Calculated properties

According to DFT-PBEsol, the B19 PtTi (110) surface (film thickness 4.7 Å) has a density of states within about 0.2 eV of the Fermi energy of 1.057 states/eV per atom.
At the mBEEF level, Fe₃MnNi₄ (space group I4/mmm) (remark: doubtful: it includes the strain energy of another functional's geometry) shows a ΔHf of -0.1 eV per atom.
At the DFT-r2SCAN level, substitutional aluminum on the nickel site (AlNi) in Cu₄Ni₂Ca (space group I4/mmm) (1 in every 8 substituted) shows a substitutional energy of -1.3 eV.
At the DFT-PBEsol level, Pb substituting for As (site 2 of 2) in Cs2Mo3As3 (space group P-6m2) (1 in 12) shows a density of states within about 0.4 eV of the Fermi energy of 0.554 states/eV per atom.
At the DFT-r2SCAN level, Ta substituting for V (site 2 of 4) in Nb3V8Al (space group P3m1) (1 in 24) shows a substitutional energy of 0.4 eV.
At the DFT-r2SCAN level, Ba5Ca (space group P4/mmm) shows a ΔHf of 0.0 eV per atom.
At the DFT (LDA) level, the (100) surface of MgPb6S7 (space group C2/m) (12.9 Å film) (remark: doubtful: it includes the strain energy of another functional's geometry) shows a γ_surf of 0.4 J/m^2.
At the r²SCAN+rVV10 level, substitutional cadmium on the zinc site (CdZn) in MnBi₂ZnO₆ (space group R3) (1 in every 4 substituted) shows a substitutional energy of 1.2 eV.
According to BEEF-vdW, substitutional niobium on the titanium site (NbTi) in TiCaSb₂ (space group R3̄m) (1 in every 7 substituted) has a density of states within about 0.4 eV of the Fermi energy of 0.534 states/eV per atom.
At the DFT-HSE06 level, the Ga₂Cu₂Y (100) surface (space group P4/nmm) (film thickness 6.1 Å) (remark: doubtful: it includes the strain energy of another functional's geometry) shows a γ_surf of 1.4 J/m^2.
At the rev-vdW-DF2 level, substitutional iodine on the tellurium site (ITe) in InNi₅Te (space group P4/mmm) (1 in every 4 substituted) (remark: doubtful: it includes the strain energy of another functional's geometry) shows a substitutional energy of 1.1 eV.
According to DFT-r2SCAN, the AlFeMn (110) surface (space group P4/nmm) (film thickness 7.9 Å) (remark: doubtful: the cell isn't fully relaxed) has a net magnetization of 2.0 μ_B/atom.
At the DFT-PBEsol level, SnPb₄Te₅ (space group Immm) (remark: doubtful) shows a harmonic mean of the directional hole effective masses of 0.077 m₀.
At the r²SCAN+rVV10 level, the Ga₂GeTe (110) surface (space group I4̄2d) (film thickness 12.6 Å) (remark: doubtful: it includes the strain energy of another functional's geometry) shows a γ_surf of 0.7 J/m^2.
At the WC level, ordered LaAs₀.₅Sb₀.₅ (space group P6₃/mmc) (remark: doubtful: it includes the strain energy of another functional's geometry) shows a ΔHf of -1.3 eV per atom.
At the DFT (LDA) level, YSO (space group Cmce) (remark: doubtful: it includes the strain energy of another functional's geometry) shows a ΔHf of -3.0 eV per atom.
According to r²SCAN+SOC, neutral nitrogen in an interstitial position (Nᵢ) in Ga₂Pt₉Ta (space group P4/mmm) (24-atom host supercell) has a density of states within about 0.4 eV of the Fermi energy of 0.417 states/eV per atom.
According to mTASK, a two-dimensional (2D) nanosheet of InSbS (space group C2/m) (2L) (remark: doubtful) has a CBM effective mass of 0.38 m₀.
At the DFT (LDA) level, the (100) surface of TiTaSb (space group I4/mmm) (8.0 Å film) (remark: doubtful: it includes the strain energy of another functional's geometry) shows a γ_surf of 1.9 J/m^2.
At the DFT-HSE06 level, TiO (space group Fm3̄m) shows a density of states within about 0.4 eV of the Fermi energy of 0.498 states/eV per atom.
At the DFT-r2SCAN level, the MnSc₆As₂ (101̄0) surface (space group P6̄2m) (film thickness 12.5 Å) shows an avg. NN distance rNN of 2.718 Å, a film thickness measured between the outermost atomic centers of 10.90 Å and a shortest interatomic distance of 2.596 Å.
At the mBEEF level, substitutional boron on the carbon site (BC) in alpha-AlTi₃C₂ (1 in every 16 substituted) shows a density of states within about 0.4 eV of the Fermi energy of 0.305 states/eV per atom.
According to DFT-PBEsol, ordered CaSnAs₀.₅P₀.₅ (space group P4mm) has a volume of 26 A^3/atom.
At the r²SCAN0 level, wolframite InTaO4 (space group P2/c) shows a calculated largest energy gap near the Fermi level of 6.451 eV and a calculated HOMO-LUMO energy gap ΔEHL of 6.451 eV.